Simulation summary

Task: estimate the HSE result for Sr_La in LaRhP (I41md) (1 in 10).
Answer: substitution energy E_sub 1.39 eV

Task: estimate the HSE result for a (001) surface slab of ZrAgAl (about 11 Å thick (on the ordered crystal's own axes), with Cu for the outermost Ag).
Answer: E_vac − E_F 3.77 eV

Q: What does r²SCAN give for Ta5RhPt4 (P4/mmm)?
A: The formation energy per atom is -0.65 eV/atom.

Task: estimate the PET-OMat-S (machine-learned potential) result for La3Au4Sn2 (C2/m).
Answer: G_H 26.57 GPa, Hill-averaged Young's modulus 70.92 GPa, Poisson's ratio (Voigt–Reuss–Hill average) 0.335, longitudinal wave velocity of the polycrystalline aggregate 3.216 km s⁻¹, transverse acoustic velocity v_T in polycrystalline form 1.603 km s⁻¹ and Debye temperature derived from elastic moduli 181.4 K

Q: What does r²SCAN give for the (110) surface of Y5Ru4Ni (P4/mmm) (9.5 Å film)?
A: The surface formation energy is 1.66 J m⁻².

Q: What does mBEEF give for NbRuAl2 (P4/mmm) (remark: doubtful: it includes the strain energy of another functional's geometry)?
A: The formation energy per atom is -0.61 eV/atom.

Task: estimate the PBEsol+DMFT result for CoPt4Ni (P4/mmm).
Answer: maximum long-time d-shell magnetic moment in the paramagnetic phase 1.425 μB, highest instantaneous on-site magnetic moment of the d electrons 1.835 μB and mass enhancement factor 2.213

Task: estimate the GGA-PBEsol result for Zr2NiAsP (P63/mmc).
Answer: minimum optical phonon frequency ω_min at the Γ point (imaginary modes negative) 92.30 cm⁻¹

Q: What does HSE give for the (10-10) HgBi2 surface (P-3m1) (3.9 Å film) (remark: doubtful: it includes the strain energy of another functional's geometry)?
A: The surface formation energy is 0.28 J m⁻².

Task: estimate the r2SCAN+rVV10 result for the (100) surface of Ni6SnSe2 (I4mm) (7.3 Å film).
Answer: electronic DOS in a window of about ±0.2 eV centered on the Fermi energy 0.765 states/eV per atom

Task: estimate the r²SCAN result for Cd4ZnSe3STe (C2) (remark: doubtful).
Answer: m_h* (harmonic average over directions) 0.278 m_e

Q: What does HSE06+D3 give for a two-dimensional structure of Hf2TiS5Se (Cm) (1 layer)?
A: The theoretical minimum direct energy gap is 1.357 eV.

Task: estimate the GGA-PBEsol result for V4Fe5Al (P4/mmm).
Answer: minimum optical phonon frequency ω_min at the Γ point (imaginary modes negative) 81.97 cm⁻¹

Task: estimate the PBEsol+SOC result for the (110) surface of Sc2CoGa (Fm-3m) (6.8 Å film) (remark: not the ground state).
Answer: surface formation energy 1.49 J m⁻²

Task: estimate the r²SCAN result for Ag_Pt (next to 8 Nb and 4 Pt) in Nb2Pt3 (C2/m) (1 in 21).
Answer: substitution energy E_sub 1.89 eV

Task: estimate the HSE result for neutral Sr_Te in SrGa2Se2Te2 (Cccm) (28-atom cell, from the pure elements) (remark: doubtful: it includes the strain energy of another functional's geometry).
Answer: defect formation energy 1.21 eV

Q: What does GGA-PBEsol give for a (001) film of Au5Cu4 (about 7 Å thick)?
A: The cell parameter a is 8.503 Å, the mean NN distance is 2.566 Å and the separation of the outermost nuclei along the surface normal is 5.486 Å.

Task: estimate the LDA result for Ir_Ga (site 1 of 2) in β-Ga2Se3 (1 in 12) (remark: doubtful: it includes the strain energy of another functional's geometry).
Answer: substitution energy E_sub 3.63 eV

Q: What does GGA-PBEsol give for Hf2TiC2 (C2/m)?
A: The formation energy per atom is -0.82 eV/atom.

Q: What does r²SCAN give for the (11-20) surface of CsYCdBr6 (P312) (10.7 Å film)?
A: The CBM depth below vacuum is 3.34 eV.

Q: What does r2SCAN+D3(BJ) give for Cu4HfZrSe6 (Pm)?
A: The formation energy referenced to the P21/m phases of Cu2HfSe3 and Cu2ZrSe3 is 0.284 meV/atom.

Task: estimate the AM05 result for TaRuPt2 (P4/mmm).
Answer: electronic DOS in a window of about ±0.4 eV centered on the Fermi energy 0.535 states/eV per atom

Task: estimate the GGA-PBEsol result for Zr_Hf (site 4 of 5) in MgHf12In3 (P4/mmm) (4.17% Zr).
Answer: electronic DOS in a window of about ±0.4 eV centered on the Fermi energy 0.827 states/eV per atom

Q: What does r²SCAN give for a neutral V-on-Pt antisite (site 1 of 5) in TaVPt14 (P4/mmm) (32-atom cell, from the pure elements) (remark: doubtful: the cells may be in different spin or electronic states, so their differences needn't come from the stated change)?
A: The defect formation energy is -1.82 eV.

Q: What does LDA give for Cu_Si in C40 CrSi2 (1 in 18) (remark: doubtful: it includes the strain energy of another functional's geometry)?
A: The substitution energy E_sub is 1.06 eV.

Task: estimate the GGA-PBEsol result for VNiGa (P-6m2).
Answer: incompressibility 184 GPa

Q: What does HLE16 give for Fe_V in MgVO3 (Cmcm) (1 in 8)?
A: The net spin magnetic moment per cell is 11 μB and the max. atomic spin moment m_s is 3.873 μB.

Q: What does HSE12s+SOC give for the (010) HfTi2N2 surface (Immm) (8.2 Å film)?
A: The electronic DOS in a window of about ±0.2 eV centered on the Fermi energy is 0.384 states/eV per atom.

Task: estimate the HSE result for the (11-20) CoCu3 surface (P-6m2) (6.2 Å film) (remark: doubtful: it includes the strain energy of another functional's geometry).
Answer: surface formation energy 1.56 J m⁻²

Q: What does HSE give for Fe_Ir in Nb2Ir2GaBi (Fdd2) (1 in 8)?
A: The theoretical gap between the highest occupied and lowest unoccupied levels is 0.000 eV, the net spin magnetic moment per cell is 1 μB and the max. atomic spin moment m_s is 2.259 μB.

Task: estimate the optB86b-vdW result for MnP-type ZrTe (Pnma).
Answer: electronic DOS in a window of about ±0.4 eV centered on the Fermi energy 0.491 states/eV per atom

Q: What does r²SCAN give for neutral Al_Zn in PtZn2Al (P63/mmc) (32-atom cell)?
A: The avg. 1NN radial relaxation around the defect (+ outward, − inward) is 0.015 Å and the largest displacement of a host atom is 0.106 Å.